Computed values

[Sn(C2O4)2]2− in water, distorted seesaw, singlet, ligand bound by 4 carboxyl O; ligand, in any protonation state: oxalate | ωB97M-V/SMD//B3LYP-D4 with no outer waters | intrinsic atomic orbital (IAO) charge of the Sn atom: 1.12 e | mean intrinsic atomic orbital charge per oxalate ligand: -1.56 e